{"formula": "monoclinic PtPdNi2", "sg": "Cm", "case": "neutral Pd vacancy, 36-atom supercell, referenced to the pure elements", "xc": "DFT-PBEsol", "remark": "doubtful: it relaxed to a cell whose proportions differ from the given one's by over 8%", "energy of formation [eV]": 1.64}
{"formula": "Mg4RhCu", "sg": "I422", "case": "(100) surface, 9.5 Å film", "xc": "rMS-RPBEl", "vacuum work function [eV]": 3.30}
{"formula": "Ag2GaS3", "sg": "Cc", "case": "(010) surface, 12.0 Å film", "xc": "DFT (LDA)", "N(E) within ~0.2 eV of EF [states/eV per atom]": 0.672}
{"formula": "tetragonal Ti2Pt", "sg": "I4/mmm", "case": "(100) surface, thickness t = 11.0 Å", "xc": "DFT-r2SCAN", "N(E) within ~0.2 eV of EF [states/eV per atom]": 0.811}
{"formula": "tetragonal Ta8Al", "sg": "I4/mmm", "case": "neutral Ta vacancy (next to 2 Al and 12 Ta), supercell size: 27 atoms, chemical potential limit: Al-rich", "xc": "DFT-HSE06", "remark": "doubtful: it includes the strain energy of another functional's geometry", "energy of formation [eV]": 2.93}
{"formula": "monoclinic Bi3TeSe3", "sg": "P21/m", "case": "(010) surface, thickness t = 4.0 Å", "xc": "DFT-PBEsol", "vacuum work function [eV]": 4.54}
{"formula": "trigonal Y2HfN3", "sg": "P-3m1", "case": "(10-10) surface, thickness t = 8.6 Å", "xc": "DFT-PBEsol", "surface energy [J m-2]": 2.46}
{"formula": "monoclinic Cu2ZrSSeTe", "sg": "C2/m", "case": "(001) surface, thickness t = 7.0 Å", "xc": "HSEsol", "computed lowest direct bandgap [eV]": 1.023}
{"formula": "tetragonal Hf4SiP", "sg": "P4/mcc", "case": "(101) surface, thickness t = 10.1 Å", "xc": "rev-vdW-DF2", "N(E) within ~0.2 eV of EF [states/eV per atom]": 0.607}
{"formula": "cubic Nb6PtAl", "sg": "Pm-3", "case": "neutral Nb vacancy, supercell size: 32 atoms", "xc": "r2SCAN+SOC", "N(E) within ~0.4 eV of EF [states/eV per atom]": 0.985}
{"formula": "monoclinic BaAgF6", "sg": "C2/m", "xc": "DFT-PBEsol", "volume [A^3/atom]": 14.7}
{"formula": "monoclinic HfZrSi4C6", "sg": "Cm", "xc": "AM05", "remark": "doubtful: it includes the strain energy of another functional's geometry", "E_form [eV per atom]": -0.04}